{"formula": "bare Ag(111)", "case": "surface Ag atom (bonded to H and 9 Ag, and to N of the adsorbate; 0.1 Å above the adsorbate-free surface's top heavy atom) beside the adsorbed product of the step N2H4 → NHNH2* + H* (N2H4 dissociates at a bond to H), coverage 0.87 per nm²", "xc": "RPBE ΔSCF on r2SCAN+rVV10 geometries", "remark": "the product may have lower forms", "Ag 3d5/2 binding energy (referenced to the Fermi level, calibrated to one measured line) [eV]": 368.06, "ΔE_B(Ag 3d5/2) relative to the substrate line [eV]": -0.26}